{"formula": "AgK2P", "sg": "Cmcm, No. 63", "case": "absolute temperature 300 K", "xc": "r²SCAN+rVV10", "frequency at 50% cumulative lattice thermal conductivity for 100 nm grains [cm⁻¹]": 52, "frequency at 90% cumulative lattice thermal conductivity for 100 nm grains [cm⁻¹]": 119}
{"formula": "AgWSbO6", "sg": "P-31c", "xc": "r2SCAN", "strongest IR peak position [cm⁻¹]": 472, "intensity of the strongest IR band [km/mol]": 3301, "total infrared absorption intensity [km/mol]": 8406, "wavenumber of the highest-lying longitudinal polar phonon [cm⁻¹]": 688}
{"formula": "Fe2NiSi", "sg": "F-43m", "xc": "r2SCAN", "phonon free energy at 50 K [meV per atom]": 45, "phonon free energy at 100 K [meV per atom]": 43, "phonon free energy at 200 K [meV per atom]": 33, "phonon free energy at 298 K [meV per atom]": 12, "phonon free energy at 600 K [meV per atom]": -91, "phonon free energy at 1000 K [meV per atom]": -286}
{"formula": "double perovskite O6ScSr2Ta", "sg": "P21/c, No. 14", "case": "absolute temperature 600 K", "xc": "r2SCAN", "κL along a [W/mK]": 2.0, "LTC along the b-axis [W/mK]": 2.1, "c-axis lattice thermal conductivity [W/mK]": 2.0}
{"formula": "CsH4LiN2O6S2", "sg": "P-1, No. 2", "case": "conduction electrons", "xc": "r²SCAN + spin-orbit coupling", "Seebeck coefficient at 300 K and a carrier concentration of 1e+18 cm⁻³ [μV K⁻¹]": -412, "Seebeck coefficient at 300 K and a carrier concentration of 1e+19 cm⁻³ [μV K⁻¹]": -220, "Seebeck coefficient at 300 K and a carrier concentration of 1e+20 cm⁻³ [μV K⁻¹]": -72}
{"formula": "FeOF", "sg": "Pnma", "case": "at 600 K", "xc": "r²SCAN+U", "κph [W/mK]": 3.8, "phonon thermal conductivity of the isotopically pure crystal [W/mK]": 3.8, "lattice thermal conductivity at a grain size of 100 nm [W/mK]": 3.2, "lattice thermal diffusivity [mm²/s]": 1.2, "volumetric heat capacity at constant volume [MJ/(m³ K)]": 3.23, "specific-heat-weighted anharmonic phonon linewidth in percent of frequency": 6.5}
{"formula": "O19Sr8V6", "sg": "C2, No. 5", "xc": "r²SCAN+U", "one-dimensional r.m.s. amplitude of vibration of strontium atoms at 298 K [Å]": 0.079, "one-dimensional r.m.s. amplitude of vibration of vanadium atoms at 298 K [Å]": 0.059, "one-dimensional r.m.s. amplitude of vibration of oxygen atoms at 298 K [Å]": 0.089}
{"formula": "FeO6OsSr2", "sg": "Fm-3m, No. 225", "xc": "r²SCAN+U", "V/N [Å^3/atom]": 12.2}